Calculated properties

zinc-blende ZnS (F-43m), +2.4% biaxial strain in the (001) plane by Stillinger-Weber (force field) -> strain-induced change in total energy 5.820 meV/atom, average in-plane normal stress (+ tensile, − compressive) 2.023 GPa
monoclinic SnSSe (P2/m), under uniaxial strain of +2% in the [001] direction by r2SCAN+D3(BJ)-ATM -> strain-induced change in total energy 3.286 meV/atom, uniaxial normal stress (compression negative) 2.096 GPa
trigonal Cu<sub>2</sub>InScO<sub>4</sub> (P-31m), under uniaxial strain of -1.5% in the [0001] direction by CHGNet 0.3.0+D3(BJ) (machine-learned potential) -> strain-induced change in total energy 2.091 meV/atom, uniaxial normal stress (compression negative) -3.328 GPa
tetragonal Ba<sub>2</sub>TiSnO<sub>6</sub> (P4/mmm), -1% isotropic strain within the (110) plane by DFT (LDA) (remark: doubtful) -> strain-induced change in total energy 3.335 meV/atom
orthorhombic Ag<sub>3</sub>Cd (Pnnm), -0.5% isotropic strain within the (100) plane by PET-OMat-S (machine-learned potential) -> strain-induced change in total energy 0.280 meV/atom, average in-plane normal stress (+ tensile, − compressive) -0.486 GPa
orthorhombic BaCaGa<sub>4</sub>O<sub>8</sub> (Imm2), +2% biaxial strain parallel to (001), zero out-of-plane strain by DFT (PBEsol) -> strain-induced change in total energy 6.098 meV/atom, average in-plane normal stress (+ tensile, − compressive) 3.698 GPa
K2AgCoF6 (Fm-3m), +0.5% biaxial strain in the (001) plane by PET-OMat-S (machine-learned potential) -> strain-induced change in total energy 0.222 meV/atom, average in-plane normal stress (+ tensile, − compressive) 0.472 GPa
Ge2SSe, sheet, +1.5% biaxial strain in its plane by DFT (PBE) -> strain-induced change in total energy 2.661 meV/atom, mean in-plane stress (σ<sub>xx</sub> + σ<sub>yy</sub>)/2 (negative in compression) 0.672 N/m